Computed values

compound; symmetry; case; functional; remark; surface energy σ [J/m2]
Th3Pd3Sb4; I-43d; (110) surface; r2SCAN; -; 1.3
(100)-oriented orthorhombic Pd₇Se₄ surface; P2₁2₁2, #18; -; r2SCAN; -; 0.9
(213)-oriented tetragonal MnNi₃Pt₄ surface; I4/mmm, #139; -; r2SCAN; -; 2.0
(100)-oriented orthorhombic HTeO₃ surface; Pna2₁, #33; same orientation, cut at a different position; r2SCAN+D4; may be polar; 0.9
(01-1)-oriented triclinic OsSi₂P₄ surface; P1, #1; -; r2SCAN; may be polar; 1.4
(0001)-oriented rhombohedral Pd₄Bi surface; R-3m, #166; -; r2SCAN; -; 0.9
(010)-oriented orthorhombic Y₂Bi₄O₈Te surface; Cmmm, #65; -; r2SCAN+rVV10; -; 0.4
K3HgInTeS3; P21/c; (110) surface; r2SCAN; -; 0.2
PdB; Cmcm; (010) surface; r2SCAN; -; 1.6
(111)-oriented orthorhombic GaVO₄ surface; Cmcm, #63; -; r2SCAN; -; 0.8
(100)-oriented tetragonal Rh₂ZrSn surface; I4/mmm, #139; -; r2SCAN; -; 1.7
(11-21)-oriented hexagonal Mn₃N surface; P6₃22, #182; -; r2SCAN; -; 1.6
(0001)-oriented trigonal Gd₄Bi₂O₉ surface; P-3m1, #164; -; r2SCAN; -; 0.0
(001)-oriented monoclinic Yb₄ZrN₄ surface; C2/m, #12; -; r2SCAN; -; 0.9
(10-14)-oriented rhombohedral MgZnTeSe surface; R3m, #160; -; r2SCAN; -; 0.6
(010)-oriented orthorhombic CsCuHfSe₂S surface; Cmcm, #63; -; r2SCAN; -; 0.3
Ca3TeO6; P21/c; (11-2) surface; r2SCAN; -; 1.4
(31-1)-oriented monoclinic Th₃PaC₄ surface; C2/m, #12; -; r2SCAN+rVV10; -; 1.2
(0001)-oriented trigonal BaIr₂O₆ surface; P-31m, #162; -; r2SCAN; -; 0.7
(20-21)-oriented hexagonal Ho₃Cu₃AlSi₂ surface; P-62m, #189; -; r2SCAN; -; 1.4
(210)-oriented tetragonal ZnMn₃Al₈O₁₆ surface; P-4m2, #115; -; r2SCAN+U; may be polar; 1.8
(110)-oriented chalcopyrite BeSiAs₂ surface; -; -; r2SCAN; -; 1.0
(001)-oriented monoclinic La₅Ge₃ surface; C2/m, #12; -; r2SCAN; -; 0.8
(110)-oriented cubic Gd₅Rh₁₁ surface; F-43m, #216; -; r2SCAN; -; 1.9